DFT (r2SCAN) gives a Si•(O₂Si) dangling bond near the Si(110)/SiO2 boundary (1.4 Å into the amorphous SiO2 from interface 1, total charge 0, reaction: Si-F + H2O → Si-OH + HF) (remark: one path at one site in one model; a route with other bond changes is lower; the products have a lower arrangement; not checked against measurements) a reverse reaction barrier of 0.73 eV.

DFT (r2SCAN) predicts that a Si dangling bond (backed by two Si and one Ge, a model of the Pb1 centre) near the interface of SiO2 on strained Si0.5Ge0.5(001), lattice-matched in-plane to Si (1.0 Å into the Si0.5Ge0.5 from interface 1, total charge 0, reaction: Si-H → H in one of that atom's back bonds) (remark: one path at one site in one model; the end is hardly a minimum; the same calculation in HSE06 missed its lab check) has a reverse reaction barrier of 0.02 eV and a reaction energy ΔE_r (E_FS − E_IS) of 1.86 eV.

RPBE//r2SCAN+rVV10 gives the reaction WCl4* → WCl3* + Cl* (further dissociation; following WCl5 → WCl4* + Cl*; the grafted W is bonded to four Rh of the surface) on Rh(111) clean surface (0.99 nm² simulation cell) (remark: not checked against measurements; its electronic state is in doubt; other bonds change too; r2SCAN+rVV10's magnetism here may be an artefact) an activation energy of the reverse reaction of 0.28 eV.

HSE06-D3(BJ)//r2SCAN+rVV10 predicts that the etch step (*N)2(*NH)SiF + HF(g) → (*N)(*NH)SiF2 + *NH (HF breaking the Si-N back bond (to *N)) on non-crystalline Si3N4 with areal densities of 4.3 fluorine atoms/nm² and 4.3 NH groups/nm² (cleavage of the 1.80 Å bond of the Si initially coordinated by F at 1.59 Å and N at 1.69, 1.80 and 1.84 Å, cell area 1.16 nm²) (remark: r2SCAN+rVV10 missed its lab check on barriers; a ligand bridges two atoms, which the equation doesn't show; its edge-sharing tetrahedra may be unusually reactive; one patch of a glass that a learned potential made; one site of one small amorphous model; the surface is metastable, as it has a lower form) has a reverse barrier height of 1.09 eV.

RPBE//r2SCAN+rVV10 predicts that the reaction NMe2* + H* → HNMe2 (ligand's removal by adsorbed hydrogen; following HNMe2 → NMe2* + H*) on W(110) clean surface (1.13 nm² simulation cell) (remark: not checked against measurements; its electronic state is in doubt) has a reverse barrier height with respect to the products in their adsorbed state of 0.89 eV.

HISS gives a •C≡Si_3 centre near the polar-face 4H-SiC/SiO2 interface (0.8 Å into the 4H-SiC from interface 2, the C face, (000-1), of 4H-SiC against SiO2, total charge +1, reaction: C-H → bare C + H in a nearby bond) (remark: one path at one site in one model; the products have a lower arrangement; the same calculation in HSE06 missed its lab check) a reverse reaction barrier of 0.79 eV.

RPBE//r2SCAN+rVV10 gives the reaction ZrCp(NMe2)3 → Zr(C5H5)(NMe2)2* + NMe2* (dissociative adsorption) on bare siloxane-terminated α-quartz SiO2(0001) (computational cell spanning 1.44 nm^2) (remark: r2SCAN+rVV10 missed its lab check on barriers; another bond may react more easily; may be largely strain; the saddle may be that of another motion) a reverse E_a, largest rise from a local minimum to a saddle along the reverse path of 0.12 eV.

HISS gives a Ge dangling bond (backed by three Ge) near the interface of GeO2 on Ge(111) (1.0 Å into the Ge from interface 1, total charge 0, reaction: Ge• + H2 → Ge-H + H) (remark: one path at one site in one model; the released atom ends up bonded, not free; may include a change elsewhere in the stack; not checked against measurements) a reverse reaction barrier of 1.19 eV.